GGA-PBEsol predicts that As substituting for Ni (site 2 of 2) in α-NiMoO4 (C2/m) (1 in 4) has a total magnetization of the cell of 5 μ_B and a maximum local spin moment of 1.423 μ_B.

EV93 gives a neutral iodine vacancy (V_I) (3-fold site) in SrI2-type EuI2 (24-atom cell) a total magnetization of the cell of 57 μ_B and a maximum local spin moment of 6.739 μ_B.

HSE gives copper-site nickel (Ni_Cu) in stannite-type Cu2CdGeTe4 (1 in 8) (remark: doubtful) a total magnetization of the cell of 1 μ_B and a maximum local spin moment of 0.914 μ_B.

BEEF-vdW gives zinc-site niobium (Nb_Zn) (site 2 of 4) in 8H-ZnS (P63mc) (1 in 24) (remark: doubtful: the moment doesn't fit the electron count, so bands are partly filled on this k-mesh) a total magnetization of the cell of 1.5 μ_B and a maximum local spin moment of 0.971 μ_B.

r²SCAN gives lead-site iron (Fe_Pb) in α-PbO2 (12.5% Fe) (remark: doubtful: the moment doesn't fit the electron count, so bands are partly filled on this k-mesh) a total magnetization of the cell of 3.408 μ_B and a maximum local spin moment of 2.675 μ_B.

r²SCAN gives gallium-site germanium (Ge_Ga) (site 6 of 7) in Ga7P6As (R3m) (1 in 21) (remark: doubtful) a total magnetization of the cell of 0.250 μ_B and a maximum local spin moment of 0.039 μ_B.

r²SCAN gives a neutral copper vacancy (V_Cu) in CuAlF6 (R-3) (32-atom cell) a total magnetization of the cell of 9 μ_B and a maximum local spin moment of 1.198 μ_B.

HSE predicts that gallium-site zinc (Zn_Ga) in TlGaF6 (R-3) (1 in 4) has a total magnetization of the cell of 1 μ_B.

DSH predicts that a neutral gallium vacancy (V_Ga) (site 2 of 2) in Zn3Ga2Se6 (R3) (44-atom cell) (remark: doubtful) has a total magnetization of the cell of 3 μ_B.

GGA-PBEsol gives a neutral Th-on-K antisite (site 2 of 2) in K2ThSnSe4 (P2/m) (32-atom cell) (remark: doubtful) a total magnetization of the cell of 0.105 μ_B and a maximum local spin moment of 0.021 μ_B.

DFT-LDA gives selenium-site iodine (I_Se) in GeSe2 (I-42d) (1 in 32) (remark: doubtful: the moment doesn't fit the electron count, so bands are partly filled on this k-mesh) a total magnetization of the cell of 0.832 μ_B and a maximum local spin moment of 0.059 μ_B.

r2SCAN+rVV10 gives a neutral magnesium interstitial (Mg_i) in MgNi2O5 (C2221) (32-atom cell) (remark: doubtful: the moment doesn't fit the electron count, so bands are partly filled on this k-mesh) a total magnetization of the cell of 0.667 μ_B and a maximum local spin moment of 1.094 μ_B.

HSEsol predicts that Cd substituting for Mn in MnAuSe4 (P2/m) (25% Cd) has a total magnetization of the cell of 10.87 μ_B and a maximum local spin moment of 3.821 μ_B.

AM05 gives nickel-site manganese (Mn_Ni) in trirutile-type NiTa2O6 (1 in 4) (remark: doubtful: the moment doesn't fit the electron count, so bands are partly filled on this k-mesh) a total magnetization of the cell of 10.81 μ_B and a maximum local spin moment of 4.345 μ_B.

vdW-DF-C09 gives Rb substituting for K in perovskite KVF3 (Pm-3m) (1 in 8) (remark: not the ground state) a total magnetization of the cell of 24 μ_B and a maximum local spin moment of 2.686 μ_B.

mBEEF gives hafnium-site rhenium (Re_Hf) in 1T-HfSe2 (1 in 18) a total magnetization of the cell of 3 μ_B and a maximum local spin moment of 2.266 μ_B.

r2SCAN+D3(BJ) gives a neutral In vacancy (site 5 of 6) in In3GaSe2S2 (P3m1) (48-atom cell) (remark: doubtful) a total magnetization of the cell of 0.333 μ_B and a maximum local spin moment of 0.034 μ_B.

r²SCAN predicts that copper-site vanadium in 2H-ScCuO2 (5.56% V) has a total magnetization of the cell of 2 μ_B and a maximum local spin moment of 1.459 μ_B.

DFT-LDA predicts that indium-site niobium (Nb_In) (site 1 of 2) in InVO4-I (25% Nb) has a total magnetization of the cell of 2 μ_B and a maximum local spin moment of 0.701 μ_B.

rVV10 predicts that platinum-site iron (Fe_Pt) in 1T-PtS2 (5.56% Fe) (remark: doubtful: the moment doesn't fit the electron count, so bands are partly filled on this k-mesh) has a total magnetization of the cell of 1.254 μ_B and a maximum local spin moment of 1.190 μ_B.

TASK gives a neutral gallium vacancy (V_Ga) (site 1 of 3) in Ga3Al3P4As2 (P3m1) (48-atom cell) (remark: doubtful: the moment doesn't fit the electron count, so bands are partly filled on this k-mesh) a total magnetization of the cell of 1.222 μ_B and a maximum local spin moment of 0.327 μ_B.

PBEsol+U predicts that magnesium-site sodium (Na_Mg) (5-fold site) in Mg3BN3 (P4/mmm) (1 in 24) (remark: doubtful) has a total magnetization of the cell of 0.001 μ_B and a maximum local spin moment of 0.000 μ_B.

GGA-PBEsol gives a neutral K vacancy in Cs3KS2 (P-4m2) (24-atom cell) a total magnetization of the cell of 0.969 μ_B and a maximum local spin moment of 0.149 μ_B.

HSE predicts that a neutral nickel vacancy (V_Ni) in LaPd8Ni4 (I4/mmm) (26-atom cell) (remark: doubtful: the cells may be in different spin or electronic states, so their differences needn't come from the stated change) has a total magnetization of the cell of 9.421 μ_B and a maximum local spin moment of 1.442 μ_B.